First-principles data

| Formula | Case | Theory | Remark | Quadrupole coupling C_Q of ¹⁷O [MHz] | Field-gradient asymmetry η |
|---|---|---|---|---|---|
| InGaZnO<sub>4</sub> in the amorphous phase | O atom (bonded to 1 In and 2 Ga; to 1 In, 2 Ga and 1 Zn without the defect; 2.49 Å from the defect) at an O vacancy holding one H (charge +1; as H on metal; the missing O was bonded to 2 In, 1 Ga and 1 Zn; nearest metals Ga at 1.7 Å, In at 2.4 Å, Zn at 2.6 Å, In at 2.8 Å and Zn at 3.2 Å) | DFT (r2SCAN) | such values missed their lab check; a learned potential made the glass | 5.18 | 0.20 |